reaction H2* → 2 H* on Si-terminated PtSi(011) (axes b < a < c) precovered with 5.1 CH3 per nm², 1.58 nm² of surface per periodic cell by RPBE//rev-vdW-DF2 (remark: not checked against measurements) -> energy change of the surface reaction, each species adsorbed on its own 0.45 eV
the reaction Pt(MeCp)(CH3)3* + O* → Pt(cyclo[C(CH2)CHCHCHCH])(CH3)3* + OH* on Pt(111) by harmonic transition-state theory on rev-vdW-DF2 (remark: this method missed its lab check on barriers; an adsorbate's ring lies on the surface, and has nearly left its metal) -> 300 °C reverse rate constant per site at unit coverages, log10(k/s⁻¹) -2.4
amorphous HfO2 with a surface OH density of 6.7 nm⁻², N atom (bonded to 2 C and Al; accepting an H bond from O) of intact adsorbed Al(NMe2)3, at a coverage of 0.84/nm² by r²SCAN on r²SCAN+rVV10 geometries (remark: one small patch, and a learned potential made the glass; at best metastable, as a reacted form is lower) -> net Bader charge of the nitrogen atom in the ground state -1.47 e, Bader charge on N in the core-hole state, including the charge of the hole -1.29 e, extra electrons in the adsorbate's Bader volumes with the core hole relative to the ground state (overestimate of charge transfer) 0.17
tetragonal (P42/nmc) HfO2:Y with Y at a cation-site fraction of 6.25% and compensating V_O at an O-site fraction of 1.56%, Hf30Y2O63 SQS supercell, one configuration, matched to the polar phase's (111) plane at -2% biaxial strain, own lowest-energy orientation by HSE06 on r²SCAN+rVV10 geometries (remark: the same calculation in r2SCAN+rVV10 missed its lab check; the tetragonal cell is distorted, and is tetragonal only on average) -> film energy relative to the polar orthorhombic phase (Pca2_1) film 5.1 meV per formula unit
hexagonal La2O3 [P-3m1], Hf on La's site next to a vacancy of La, charge -1, spin 1/2, about C1 symmetry, nucleus: O with 1 Hf at 2.09 Å, 1 O at 2.20 Å and 2 La at 2.41 to 2.56 Å, part of the defect, 2.2 Å from the atom with the most spin by HSE (remark: this charge is never the stable one; not fully relaxed) -> net p-electron spin within the atom's projector augmented-wave sphere 0.390 electrons
Ga-Zn-O in the amorphous phase (Ga:Zn at. ratio 1:5), O atom (neighbours Zn at 1.96 Å (which has 4 O), Zn at 1.99 Å (3 O), Zn at 2.06 Å (4 O), Zn at 2.10 Å (5 O); 2.49 Å from the defect) at an O vacancy (charge 0; the missing O was bonded to 1 Ga and 2 Zn; nearest metals Zn at 1.6 Å, Zn at 1.6 Å, Ga at 1.6 Å, Zn at 3.2 Å and Zn at 3.4 Å) by LAK on r²SCAN geometries (remark: such values missed their lab check; a learned potential made the glass) -> ¹⁷O quadrupole coupling constant (C_Q) 3.38 MHz, EFG asymmetry parameter η 0.64
amorphous Si3N4 surface terminated with 4.3 NH2 and 4.3 NH per nm², etch step (*N)2SiF2 + HF(g) + HF(g) → (*N)SiF3 + *NH + HF(g) (HF breaking the Si-N back bond, with a second HF as the proton's relay; once the site has reacted with 1 HF), at the Si atom initially bonded to two F (1.59, 1.61 Å) and two N (1.73, 1.75 Å), 1.73 Å bond cleaved, 1.16 nm² surface cell by transition-state theory on HSE06-D3(BJ)//r²SCAN+rVV10 with a ωB97M-V cluster correction (remark: r2SCAN+rVV10 missed its lab check on barriers; a higher saddle may lie on the way; a proton is already shared or passed in the adsorbed state; its edge-sharing tetrahedra may be unusually reactive; one patch of a glass that a learned potential made; one site of one small amorphous model; the surface is metastable, as it has a lower form) -> log base 10 of the per-second reaction rate constant of the adsorbed species at 25 °C -14.1, log base 10 of the per-second reaction rate constant of the adsorbed species at 250 °C -2.6, log base 10 of the per-second reaction rate constant of the adsorbed species at 600 °C 3.4
S on Si's site near the interface of pseudomorphic Si0.75Ge0.25 on Si(001), 2.1 Å into the Si from interface 1, at a site bonded to 4 Si by HSE (remark: one site in one model; shallow levels aren't counted) -> charge state with minimum formation energy at the Si0.75Ge0.25 VBM 2 e, stable charge state at the CBM of Si0.75Ge0.25 0.00 e
In-Zn-O in the amorphous phase (In:Zn at. ratio 5:1), O atom (bonded to 4 In; 3.94 Å from the defect) at interstitial H (charge -1; as a hydroxyl; nearest metals Zn at 2.4 Å, In at 2.6 Å, In at 2.6 Å, In at 2.7 Å and In at 2.9 Å) by r²SCAN (remark: not checked against measurements; a learned potential made the glass; metals trap two of the electrons, and in HSE06 such forms are almost never as stable as charge +1; includes a lasting rearrangement of the glass; without the cell's charged background, about 0.2 eV higher per unit of positive charge; with the core hole its sign may differ) -> initial-state O 1s core-level shift (CLS) from the mean O binding energy in the defect-free film 0.48 eV, initial-state O 1s core-level shift (CLS) from the same atom's binding energy in the pristine structure 0.16 eV
the reactant complex of the gas-phase ligand exchange Cu(iPr-amd) + SiH2I2 → CuI + SiH2IN(C(CH3)(NCH(CH3)2))(CH(CH3)2), singlet; iPr-amd: N,N'-diisopropylacetamidinate by r²SCAN-D4//ωB97X-D3(BJ) (remark: not checked against measurements) -> ΔH(298 K) relative to separated reactants -143.2 kJ mol⁻¹
gas-phase formation of SiClF3 and HCl from SiCl2F2 and HF by protonolysis by ωB97X-D3(BJ) -> reacting Si-Cl bond length in reactant 1 2.01 Å, Mayer bond index for the Si-Cl bond that reacts in the first reactant 1.27, atomic charge of Si in the first reactant from Hirshfeld population analysis 0.50 e, H–F bond length (reacting bond, second reactant) 0.93 Å, Mayer bond order of the reacting H-F bond in the second reactant 0.97
Ga-Zn-O in the amorphous phase (Ga:Zn at. ratio 5:1), Ga atom (bonded to 4 O; 3.48 Å from the defect) at an O vacancy with one H 3.9 Å away (charge +1; as H on metal; the missing O was bonded to 3 Ga; the metals nearest to the vacant site are Ga at 1.8 Å, Ga at 2.1 Å, Ga at 2.4 Å, Ga at 2.9 Å and Ga at 3.2 Å) by r²SCAN (remark: not checked against measurements; a learned potential made the glass; without the cell's charged background, about 0.2 eV higher per unit of positive charge; with the core hole its sign may differ) -> initial-state Ga 1s core-level shift (CLS) from the mean Ga binding energy in the defect-free film 0.12 eV, initial-state Ga 1s core-level shift (CLS) from the same atom's binding energy in the pristine structure 0.04 eV
B4 ZnO, magnesium substituting for zinc complexed with copper substituting for zinc, charge 0, spin 1/2, about C1 symmetry, nucleus: O with 3 Zn at 1.96 Å and 1 Cu at 2.04 Å, 2.04 Å from the atom with the most spin by r²SCAN on HSE06 geometries (remark: in a test radical the isotropic part was over 25% off the all-electron value) -> ¹⁷O isotropic hyperfine coupling constant -3.78 MHz, electron–nuclear dipolar coupling constant T for ¹⁷O (A∥ = A_iso + 2T) -4.57 MHz
β-Ga2O3 [C2/m], zinc substituting for gallium complexed with indium substituting for gallium, 0 charge state, S = 1/2, on a 4-fold coordinated Ga site (mean Ga–O distance 1.84 Å) and a 6-fold one (mean Ga–O distance 2.00 Å), near-Cs symmetry by r²SCAN on HSE06 geometries -> N↑ − N↓ summed over all Ga atoms -0.02 electrons, N↑ − N↓ summed over all In atoms 0.00 electrons, N↑ − N↓ summed over all O atoms 0.98 electrons, N↑ − N↓ summed over all Zn atoms 0.04 electrons
α-Al2O3, germanium substituting for aluminum complexed with carbon substituting for aluminum, charge -1, spin 1/2, about C3 symmetry, nucleus: Ge with 3 O at 1.89 Å and 1 C at 1.91 Å, part of the defect and with the most spin by HSE (remark: this charge is never the stable one) -> nuclear quadrupole coupling constant C_Q of ⁷³Ge 129 MHz, EFG asymmetry parameter η 0.00, spin-up minus spin-down electron count in the atom's Voronoi cell 0.462 electrons, N_s↑ − N_s↓ in the atom's PAW sphere 0.238 electrons, net p-electron spin within the atom's projector augmented-wave sphere 0.164 electrons, d-projected spin magnetization within the atom's PAW sphere 0.005 electrons
SiO2 on Si0.5Ge0.5(001) strained to Si, Si atom (bonded to 3 O at 1.63 to 1.65 Å and 1 Si at 2.47 Å; 1.4 Å from the defect's centre; 5.9 Å into the amorphous SiO2 from the other interface) at an O vacancy (charge 0; 5.6 Å into the amorphous SiO2 from the interface) in a stack by r²SCAN ΔSCF on HSE06 geometries (remark: atoms' shifts narrowly missed their lab check; one small model of the interface; the alloy is an ordered stand-in; the frozen core made Si's shifts 12% too large in test molecules) -> Si 2p core-level shift (CLS) referenced to the same atom in the defect-free cell -0.63 eV
individual boron adatom on the surface of monolayer 1T-SnS2 by HSE06//r²SCAN+rVV10 (remark: the same calculation in r2SCAN+rVV10 missed its lab check on barriers; the program warned about an electronic state; may depend on the cell and k-mesh) -> minimum activation energy for surface diffusion by hopping 2.299 eV
H-terminated Si(100)-(2×1) (one H per dimer atom), band of the symmetric N-C stretch of CH3 bonded to N (mixed with the rock of CH3 bonded to N; one mode per cell) at the reacting site after the step Si-H* + Mo(NtBu)2(NMe2)2 → Si-Mo(NtBu)2(NMe2)* + HNMe2, cell covering 1.2 square nanometres by rev-vdW-DF2 (remark: the product may have lower forms) -> vibrational frequency in the harmonic approximation 953 cm-1
O interstitial near the Al2O3–Ge(001) interface, 0.5 Å into the Ge from interface 2, the lower (001) face of Ge against Al2O3, bonded to 3 Ge at charge 0, bonded to 1 Al + 2 Ge at charge -2 by HISS (remark: one site in one model; one charge is only metastable; includes a wider rearrangement of the stack; the defect moves or rebonds away from this site; not converged with the cell's size; the same calculation in HSE06 missed its lab check) -> (0/-1) charge transition level above the Ge VBM 1.09 eV
the aqueous cleavage of the Ga-As bond of Ga(OH)2(H2O)-AsH2 (a cluster model of GaAs) by water, 3 further explicit waters, in pure water, hydrolysis by r²SCAN-D4/SMD//B3LYP-D4 (remark: this method missed its lab check; the change with temperature is unreliable; the metal has fewer neighbors than in many solids, so may react far more easily than its film; the metal may hold too few waters; ωB97M-V's barriers on metals are below measured ones) -> decadic logarithm of the Eyring–Polanyi rate per bond in s⁻¹ at 80 °C in neat water 3.4, decadic logarithm of the Eyring–Polanyi rate per bond in s⁻¹ at 160 °C in neat water 3.6
α-cristobalite SiO2(101) with 4.9 Q³ silanols/nm², surface O atom (bonded to Si, and to Hf of the adsorbate; 0.3 Å below the adsorbate-free surface's top heavy atom) beside the adsorbed product of the step O-Hf(NEt2)3* + H2S → O-Hf(NEt2)2(SH)* + HNEt2 (earlier: Hf(NEt2)4 binds at O-H and loses NEt2 as HNEt2), at a coverage of 0.61/nm² by HSE06 ΔSCF on r²SCAN+rVV10 geometries (remark: its lab check passed, but had no case like this; the product may have lower forms) -> O 1s core ionization energy (relative to the vacuum level of the surface with no adsorbate, calibrated using one experimental peak) 536.35 eV, O 1s CLS relative to the substrate component -1.61 eV
zinc-blende InP [F-43m], O on P's site next to P on In's site, charge +1, atom: O with 3 In at 2.17 Å, part of the defect by HSE06 ΔSCF on r²SCAN geometries (remark: such values missed their lab check; one k-point can split like atoms by about 0.3 eV) -> O 1s binding energy minus that of oxygen substituting for phosphorus in charge state +1 -0.77 eV
amorphous indium gallium zinc oxide with an atomic ratio of In:Ga:Zn = 2:1:2, Ga atom (bonded to 4 O; to 5 O without the defect; 3.55 Å from the defect) at an O vacancy (charge +2; the missing O was bonded to 2 In and 1 Zn; nearest metals In at 1.7 Å, In at 2.4 Å, Zn at 2.8 Å, Ga at 3.1 Å and Zn at 3.5 Å) by r²SCAN (remark: such values missed their lab check; a learned potential made the glass) -> ⁷¹Ga quadrupolar coupling constant C_Q -16.7 MHz, EFG asymmetry parameter η 0.70
(110) face of bare molybdenum, ordered monolayer of the phosphonic acid C11H26NO3P (R-PO(OH)2 → RPO3H* + ½ H2, R = 11-aminoundecyl) by r²SCAN+rVV10 on rev-vdW-DF2 geometries (remark: this kind of calculation missed its lab check) -> most stable coverage by energy per molecule (among 3.58, 4.09 and 4.77) 4.77 molecules/nm²
W incorporated on an interfacial Ni lattice site in a commensurate NiAl(110)/Ru(0001) heterostructure, one solute atom per 0.93 nm², with Ru strained -0.2% and -2.2% to fit a 8:15 surface-cell match at 30° rotation by GGA-PBEsol (remark: the same calculation in r2SCAN missed its lab check; an idealized interface, with no sites tried inside the Ru; the conductor would break within itself first) -> solute-induced change in the work of separation per solute atom in the Rice-Wang model, solute on the NiAl side after fracture (negative = embrittling) 0.89 eV
V_O defect in the interface region of Al2SiO5 on GaN(0001), GaN(0001) Ga-face/amorphous Al2SiO5, interface 1, 3.3 Å into the Al2SiO5, site with 2 Al + 1 Si nearest neighbours by TASK (remark: one site in one model; shallow levels aren't counted; includes a wider rearrangement of the stack; a lower structure may be missing) -> charge state with minimum formation energy at the GaN VBM 2 e, stable charge state at the CBM of GaN 0.00 e
S on Al sites at the coincidence-matched interface of N-terminated wurtzite AlN(000-1) with Al3Sc(111), area per solute 1.16 nm², supercell with 4:13 surface cells, rotation angle 13.9°, in-plane strains in AlN of 3.2% and 3.2% by RPBE (remark: the same calculation in r2SCAN missed its lab check; an idealized interface, with no sites tried inside the AlN; the conductor would break within itself first; the fracture surfaces are metastable) -> solute-induced change in the work of separation per solute atom in the Rice-Wang model, solute on the Al3Sc side after fracture (negative = embrittling) -1.23 eV
MoN [Pnma], He trapped at a vacancy of Mo, He with 6 N and 4 Mo neighbors by r²SCAN -> energy quantum of the softest of the three localised helium vibrations with the host held fixed 66 meV, ħω_2 of He in the frozen host (ω_1 ≤ ω_2 ≤ ω_3) 68 meV, highest vibrational mode energy ħω of He (host atoms fixed) 80 meV
Si vacancy in the terminating Si layer of C11b MoSi2(101), most stable bulk-truncated termination by PBEsol + transition-state theory with r²SCAN vibrations (remark: the same calculation in r2SCAN missed its lab check on pure metals' adatoms; this ideal face wouldn't be stable in equilibrium) -> log₁₀(D_⊥ / cm² s⁻¹) of the defect at 300 °C, perpendicular to [010] -14.4
monoclinic ZrO2 [P21/c], selenium substituting for oxygen, charge +1, spin 1/2, on the O site with 3 Zr at a mean 2.09 Å, about C1 symmetry, nucleus: Zr with 6 O at 2.05 to 2.28 Å and 1 Se at 2.54 Å, 2.54 Å from the atom with the most spin by r²SCAN on HSE06 geometries (remark: this charge is never the stable one) -> e²qQ/h (⁹¹Zr) 32.0 MHz, spin-up minus spin-down electron count in the atom's Voronoi cell 0.031 electrons
the reaction H2* → 2 H* on Al-terminated γ-TiAl(110) precovered with 13.9 N per nm², 1.37 nm² cell by harmonic transition-state theory on optB88-vdW//rev-vdW-DF2 (remark: the same calculation in rev-vdW-DF2 missed its lab check on clean surfaces' barriers; the surface itself rearranges; the layer rearranges into a lower form than its reference; an adsorbed state may be short-lived; the layer has a lower arrangement that the search missed; counts from the reactant's rearranged layer; the top may be too high, as its layer is in a higher form than the reactant's; may include a further rebuilding of the surface; a lower path may have been missed) -> 200 °C forward rate constant, log10(k/s⁻¹) 7.3, 300 °C forward rate constant, log10(k/s⁻¹) 8.2, 400 °C forward rate constant, log10(k/s⁻¹) 8.8
individual sodium adatom on the surface of monolayer 1T-ZrS2 by transition-state theory on HSE06//r²SCAN+rVV10 with r²SCAN+rVV10's prefactor (remark: the same calculation in r2SCAN+rVV10 missed its lab check on barriers; the program warned about an electronic state; may depend on the cell and k-mesh; only a scale, as the barrier is under 3 kT) -> adatom hop rate per path along the easy diffusion direction at 250 °C 1.5e+11 s⁻¹, adatom hop rate per path along the easy diffusion direction at 400 °C 2.9e+11 s⁻¹